Simulation summary

compound, space group, system, functional, remark, result
RuIrSi4, R-3m, "(11-20)-oriented surface, 5.7 Å thick film", DFT-PBEsol, -, mean distance to the closest neighbouring atom 2.403 angstrom; slab thickness between the outermost nuclei 3.870 angstrom; shortest nearest-neighbor distance 2.386 angstrom
Nb2C, -, "(10-10) slab, roughly 11 Å in thickness, outermost Nb sites occupied by Ta", DFT-PBE, -, mean distance to the closest neighbouring atom 2.159 angstrom; distance between the outermost atomic planes 9.453 angstrom; distance from a substituted site to the nearest host atom in the film 2.100 angstrom
IrO2, P42/mnm, "(100) surface, 11.4 Å film", DFT-PBE, -, mean distance to the closest neighbouring atom 1.969 angstrom; slab thickness between the outermost nuclei 11.01 angstrom; shortest nearest-neighbor distance 1.954 angstrom
hcp Pd, P63/mmc, "(0001) surface, 6.8 Å film", DFT-PBEsol, -, mean distance to the closest neighbouring atom 2.719 angstrom; slab thickness between the outermost nuclei 4.522 angstrom; shortest nearest-neighbor distance 2.719 angstrom
MgZnSe2, P3m1, "(11-20)-oriented surface, 4.1 Å thick film", DFT-PBEsol, -, mean distance to the closest neighbouring atom 2.406 angstrom; slab thickness between the outermost nuclei 2.572 angstrom; shortest nearest-neighbor distance 2.374 angstrom
NaSnN, P63mc, "(11-20)-oriented surface, 8.3 Å thick film", DFT-PBEsol, -, mean distance to the closest neighbouring atom 2.188 angstrom; slab thickness between the outermost nuclei 7.785 angstrom; shortest nearest-neighbor distance 2.009 angstrom
HfWO4, P4/mmm, "(101)-oriented surface, 11.6 Å thick film", DFT-PBE, -, mean distance to the closest neighbouring atom 2.086 angstrom; slab thickness between the outermost nuclei 10.53 angstrom; shortest nearest-neighbor distance 1.932 angstrom
HfGe2, Cmcm, "(001)-oriented surface, 5.6 Å thick film", DFT (LDA), -, mean distance to the closest neighbouring atom 2.614 angstrom; slab thickness between the outermost nuclei 3.899 angstrom; shortest nearest-neighbor distance 2.498 angstrom
LaPt2GeSi, Pmm2, "(010)-oriented surface, 10.8 Å thick film", DFT-PBEsol, -, mean distance to the closest neighbouring atom 2.572 angstrom; slab thickness between the outermost nuclei 9.211 angstrom; shortest nearest-neighbor distance 2.396 angstrom
TaMn2 Laves phase, -, "(10-10)-oriented surface, 12.3 Å thick film", DFT-PBEsol, doubtful, mean distance to the closest neighbouring atom 2.408 angstrom; slab thickness between the outermost nuclei 10.72 angstrom; shortest nearest-neighbor distance 2.147 angstrom
LaAl4, I4/mmm, "(100)-oriented surface, 8.7 Å thick film", DFT-PBE, -, mean distance to the closest neighbouring atom 2.778 angstrom; slab thickness between the outermost nuclei 6.880 angstrom; shortest nearest-neighbor distance 2.582 angstrom
HfZrWN3, Imm2, "(010)-oriented surface, 6.7 Å thick film", DFT-PBE, -, mean distance to the closest neighbouring atom 2.175 angstrom; slab thickness between the outermost nuclei 4.780 angstrom; shortest nearest-neighbor distance 2.112 angstrom
GeSiO4, P-421m, "(001)-oriented surface, 16.7 Å thick film", DFT-PBEsol, -, mean distance to the closest neighbouring atom 1.797 angstrom; slab thickness between the outermost nuclei 15.53 angstrom; shortest nearest-neighbor distance 1.747 angstrom
rhombohedral V2O3, -, "(0001)-oriented surface, 9.5 Å thick film", DFT-PBEsol, -, mean distance to the closest neighbouring atom 1.879 angstrom; slab thickness between the outermost nuclei 8.307 angstrom; shortest nearest-neighbor distance 1.771 angstrom
KMo3Te3, P63/m, "(0001) surface, 11.4 Å film", DFT-PBEsol, -, mean distance to the closest neighbouring atom 2.803 angstrom; slab thickness between the outermost nuclei 9.348 angstrom; shortest nearest-neighbor distance 2.439 angstrom
CsRb3IrCuC4, P3m1, "(11-20)-oriented surface, 10.9 Å thick film", DFT-PBEsol, -, mean distance to the closest neighbouring atom 2.082 angstrom; slab thickness between the outermost nuclei 8.853 angstrom; shortest nearest-neighbor distance 1.281 angstrom